Relaxed structures from a DFT study of Ga on Si's site next to S on O's site in SiO2 (P3221)

They can include metastable forms, forms that only their symmetry keeps from distorting, and reference structures, such as a clean host or a free molecule. Many lattices were held, and may come from another functional. Learned potentials proposed many of the starting structures, and made any amorphous part.

A supercell with the defect (1 Ga, 47 O, 1 S and 23 Si atoms, charge +1), relaxed in r2SCAN:
72
Lattice="0 -8.5203 -5.416 0 8.5203 -5.416 9.8384 0 -5.416" pbc="T T T"
O 8.36 0.473 -13.765
O 9.099 2.954 -13.506
O 6.353 -1.119 -13.324
Si 9.559 -4.027 -12.736
Si 9.804 4.176 -12.713
Si 7.285 0.004 -12.64
O 8.545 -2.95 -12.091
O 6.369 1.232 -12.121
O 8.779 5.273 -12.083
O 5.735 3.64 -11.457
O 3.17 -0.715 -11.402
O 8.059 -0.537 -11.329
Si 8.698 6.442 -10.951
Si 6.296 2.242 -10.854
Si 3.754 -2.11 -10.807
Si 8.593 -1.965 -10.805
O 7.72 -6.242 -10.189
O 5.204 -1.797 -10.202
O 7.748 2.55 -10.231
O 3.104 2.889 -10.12
O 0.406 1.311 -9.986
O 2.734 -2.606 -9.662
O 5.342 1.652 -9.689
O 7.733 5.977 -9.734
O 7.649 -2.542 -9.622
Si 8.839 -6.742 -9.152
Si 1.252 -2.199 -9.151
Si 6.181 -2.28 -9.018
Si 3.905 2.043 -9.03
Si 8.646 2.068 -8.978
Si 6.297 6.24 -9.036
O 0.516 -3.525 -8.631
O 3.161 0.701 -8.514
O 5.6 -3.666 -8.386
O 8.011 0.734 -8.329
O 5.801 4.872 -8.329
O 1.378 -1.111 -7.961
O 6.195 -1.15 -7.871
O 8.721 3.197 -7.815
O 3.645 -5.37 -7.65
O 4.071 2.978 -7.725
Si 2.334 0.021 -7.303
Si 7.113 -0.001 -7.204
Si 4.904 4.22 -7.151
Si 4.779 -4.226 -7.136
O 3.875 5.327 -6.572
O 3.773 -3.173 -6.466
O 1.4 1.072 -6.501
O 6.141 1.036 -6.425
S 0.67 -7.23 -6.2
Ga 2.161 -5.428 -6.163
O 0.841 -4.249 -6.18
O 8.121 -0.705 -6.156
O 3.361 -0.607 -6.214
O 0.811 3.582 -6.057
O 5.813 3.641 -5.931
Si 3.795 -1.93 -5.411
Si 1.283 2.212 -5.363
Si 6.194 2.202 -5.305
O 0.344 6.836 -4.981
O 0.232 -1.772 -4.777
O 5.267 -1.788 -4.778
O 2.73 2.494 -4.676
O 2.763 -2.272 -4.228
O 0.295 1.764 -4.149
O 5.176 1.851 -4.054
Si 1.269 -2.239 -3.643
Si 3.68 2.016 -3.486
O 0.926 -3.652 -2.973
O 3.018 0.753 -2.717
O 1.228 -1.144 -2.433
Si 2.175 -0.133 -1.656

A supercell with the defect (1 Ga, 47 O, 1 S and 23 Si atoms, charge +1), relaxed in HSE06:
72
Lattice="0 -8.5203 -5.416 0 8.5203 -5.416 9.8384 0 -5.416" pbc="T T T"
O 8.392 0.49 -13.747
O 9.124 2.974 -13.536
O 6.377 -1.099 -13.346
Si 9.563 -4.028 -12.736
Si 9.821 4.175 -12.714
Si 7.308 0.008 -12.643
O 8.544 -2.971 -12.075
O 6.392 1.23 -12.119
O 8.796 5.265 -12.082
O 5.737 3.627 -11.47
O 3.155 -0.73 -11.406
O 8.066 -0.554 -11.337
Si 8.699 6.438 -10.96
Si 6.297 2.237 -10.858
Si 3.744 -2.117 -10.808
Si 8.583 -1.98 -10.8
O 7.708 -6.249 -10.172
O 5.179 -1.788 -10.185
O 7.735 2.557 -10.218
O 3.095 2.886 -10.114
O 0.396 1.315 -10.01
O 7.724 5.979 -9.755
O 2.715 -2.62 -9.679
O 5.33 1.646 -9.71
O 7.623 -2.543 -9.627
Si 8.849 -6.735 -9.158
Si 1.245 -2.193 -9.159
Si 6.166 -2.27 -9.015
Si 3.908 2.05 -9.033
Si 8.64 2.069 -8.977
Si 6.303 6.249 -9.038
O 0.499 -3.504 -8.629
O 3.165 0.719 -8.504
O 5.588 -3.65 -8.375
O 7.997 0.748 -8.321
O 5.822 4.892 -8.312
O 1.393 -1.103 -7.979
O 6.193 -1.14 -7.874
O 8.738 3.195 -7.82
O 4.098 2.99 -7.741
O 3.641 -5.365 -7.646
Si 2.344 0.019 -7.307
Si 7.112 -0.001 -7.201
Si 4.778 -4.227 -7.132
Si 4.924 4.224 -7.149
O 3.892 5.322 -6.566
O 1.413 1.052 -6.486
O 3.774 -3.189 -6.442
O 6.144 1.022 -6.404
S 0.681 -7.217 -6.203
Ga 2.172 -5.416 -6.154
O 0.854 -4.254 -6.199
O 8.128 -0.716 -6.176
O 3.373 -0.624 -6.233
O 0.811 3.558 -6.064
O 5.821 3.629 -5.934
Si 3.793 -1.932 -5.407
Si 1.277 2.195 -5.359
Si 6.19 2.195 -5.296
O 0.335 6.841 -4.983
O 0.213 -1.792 -4.761
O 5.256 -1.789 -4.764
O 2.71 2.486 -4.657
O 2.751 -2.248 -4.232
O 0.276 1.749 -4.162
O 5.161 1.858 -4.055
Si 1.266 -2.228 -3.635
Si 3.672 2.02 -3.477
O 0.955 -3.637 -2.948
O 3.023 0.763 -2.697
O 1.222 -1.12 -2.444
Si 2.171 -0.128 -1.653

A supercell with the defect (1 Ga, 47 O, 1 S and 23 Si atoms, charge +1), relaxed in PBEsol:
72
Lattice="0 -8.5203 -5.416 0 8.5203 -5.416 9.8384 0 -5.416" pbc="T T T"
O 8.353 0.446 -13.779
O 9.081 2.939 -13.487
O 6.331 -1.134 -13.306
Si 9.566 -4.032 -12.737
Si 9.797 4.177 -12.718
Si 7.274 -0.001 -12.637
O 8.543 -2.941 -12.106
O 6.356 1.244 -12.136
O 8.769 5.291 -12.103
O 3.172 -0.686 -11.378
O 5.735 3.66 -11.442
O 8.051 -0.523 -11.31
Si 6.295 2.247 -10.854
Si 8.71 6.449 -10.948
Si 3.765 -2.098 -10.808
Si 8.603 -1.962 -10.806
O 7.723 -6.232 -10.204
O 5.232 -1.785 -10.218
O 7.76 2.561 -10.24
O 3.106 2.911 -10.125
O 0.409 1.309 -9.985
O 5.346 1.64 -9.68
O 7.756 5.968 -9.719
O 2.76 -2.617 -9.648
O 7.675 -2.564 -9.608
Si 8.831 -6.751 -9.154
Si 1.265 -2.211 -9.15
Si 6.193 -2.294 -9.02
Si 3.897 2.042 -9.034
Si 8.648 2.062 -8.976
Si 6.304 6.231 -9.037
O 0.521 -3.553 -8.653
O 3.146 0.688 -8.537
O 5.596 -3.69 -8.406
O 8.01 0.713 -8.342
O 5.803 4.846 -8.35
O 1.368 -1.131 -7.939
O 6.192 -1.175 -7.848
O 8.712 3.183 -7.794
O 4.047 2.967 -7.709
O 3.631 -5.379 -7.641
Si 2.326 0.022 -7.303
Si 7.109 -0.005 -7.198
Si 4.893 4.222 -7.155
Si 4.77 -4.224 -7.136
O 3.864 5.352 -6.598
O 3.753 -3.157 -6.483
O 1.376 1.081 -6.516
O 6.119 1.04 -6.438
S 0.645 -7.226 -6.204
Ga 2.152 -5.442 -6.162
O 0.85 -4.244 -6.17
O 3.367 -0.578 -6.199
O 8.131 -0.678 -6.131
O 0.808 3.606 -6.044
O 5.8 3.658 -5.917
Si 3.802 -1.919 -5.411
Si 1.282 2.219 -5.365
Si 6.185 2.204 -5.306
O 0.369 6.845 -4.992
O 0.255 -1.752 -4.794
O 5.292 -1.781 -4.798
O 2.744 2.506 -4.696
O 2.788 -2.262 -4.201
O 0.309 1.756 -4.134
O 5.183 1.834 -4.039
Si 1.276 -2.244 -3.642
Si 3.674 2.008 -3.487
O 0.926 -3.679 -3.003
O 2.995 0.738 -2.733
O 1.204 -1.167 -2.406
Si 2.155 -0.134 -1.643

A supercell with the defect (1 Ga, 47 O, 1 S and 23 Si atoms, charge +1), relaxed in RPBE:
72
Lattice="0 -8.5203 -5.416 0 8.5203 -5.416 9.8384 0 -5.416" pbc="T T T"
O 8.305 0.431 -13.817
O 9.055 2.914 -13.453
O 6.288 -1.15 -13.278
Si 9.549 -4.042 -12.722
Si 9.78 4.176 -12.72
Si 7.244 0.002 -12.642
O 8.537 -2.914 -12.124
O 6.32 1.252 -12.144
O 8.732 5.278 -12.103
O 3.2 -0.663 -11.369
O 5.734 3.685 -11.423
O 8.054 -0.492 -11.316
Si 6.286 2.255 -10.851
Si 8.694 6.433 -10.935
Si 3.775 -2.093 -10.805
Si 8.621 -1.934 -10.817
O 7.767 2.557 -10.254
O 7.751 -6.191 -10.23
O 5.261 -1.798 -10.242
O 3.104 2.936 -10.09
O 0.428 1.298 -9.963
O 5.346 1.637 -9.667
O 7.745 5.95 -9.695
O 2.783 -2.609 -9.625
O 7.714 -2.555 -9.603
Si 8.824 -6.752 -9.156
Si 1.271 -2.237 -9.131
Si 6.218 -2.301 -9.029
Si 3.889 2.03 -9.017
Si 8.651 2.058 -8.98
Si 6.28 6.228 -9.031
O 0.565 -3.604 -8.624
O 3.138 0.659 -8.547
O 5.639 -3.713 -8.418
O 8.038 0.684 -8.359
O 5.755 4.829 -8.377
O 1.345 -1.15 -7.915
O 6.182 -1.177 -7.855
O 8.675 3.181 -7.788
O 3.647 -5.382 -7.655
O 4.019 2.938 -7.67
Si 2.305 0.021 -7.298
Si 7.117 -0.011 -7.207
Si 4.864 4.218 -7.155
Si 4.783 -4.217 -7.148
O 3.825 5.352 -6.603
O 3.764 -3.122 -6.527
O 1.344 1.099 -6.537
O 6.133 1.061 -6.466
S 0.653 -7.249 -6.203
O 3.344 -0.547 -6.166
Ga 2.137 -5.438 -6.137
O 0.798 -4.257 -6.115
O 8.122 -0.685 -6.116
O 0.827 3.638 -6.047
O 5.805 3.686 -5.92
Si 3.803 -1.908 -5.417
Si 1.291 2.237 -5.373
Si 6.205 2.223 -5.325
O 0.364 6.804 -4.976
O 0.283 -1.706 -4.815
O 5.297 -1.75 -4.809
O 2.769 2.51 -4.72
O 2.802 -2.306 -4.204
O 0.328 1.773 -4.125
O 5.213 1.82 -4.053
Si 1.28 -2.25 -3.655
Si 3.698 2.003 -3.507
O 0.887 -3.689 -3.037
O 3.03 0.711 -2.766
O 1.223 -1.185 -2.399
Si 2.186 -0.139 -1.658
